| formula | space group | theory | electronic band gap used (HSE06 hybrid functional, spin-orbit effects included) [eV] |
|---|---|---|---|
| AgMg2AlSe4 | I-42m, no. 121 | r2SCAN's bands fitted to HSE06's (with spin-orbit coupling) | 2.83 |
| Hg2BeTe3 | Cc, no. 9 | r2SCAN's bands fitted to HSE06's (with spin-orbit coupling) | 0.90 |
| Al2GeS | I-42d, no. 122 | r2SCAN's bands fitted to HSE06's (with spin-orbit coupling) | 1.75 |
| Sr3Al2O6 (tristrontium aluminate) | I4/mmm, no. 139 | r2SCAN's bands fitted to HSE06's (with spin-orbit coupling) | 3.68 |
| LaGaTe2 | P2_1/m, no. 11 | r2SCAN's bands fitted to HSE06's (with spin-orbit coupling) | 1.46 |
| Zn3TeSe2 | Cc, no. 9 | r2SCAN's bands fitted to HSE06's (with spin-orbit coupling) | 2.09 |
| Cd3ZnSe4 | P-43m | r2SCAN's bands fitted to HSE06's (with spin-orbit coupling) | 1.56 |
| Cd4TeSe3 | P-43m | r2SCAN's bands fitted to HSE06's (with spin-orbit coupling) | 1.21 |
| layered perovskite Ca3Ti2O7 | - | r2SCAN's bands fitted to HSE06's (with spin-orbit coupling) | 4.06 |
| diaspore-type scandium oxyhydroxide | - | r2SCAN's bands fitted to HSE06's (with spin-orbit coupling) | 6.54 |
| S4N2 | P42nm | r2SCAN's bands fitted to HSE06's (with spin-orbit coupling) | 2.30 |
| zinc blende cadmium telluride | - | r2SCAN's bands fitted to HSE06's (with spin-orbit coupling) | 1.40 |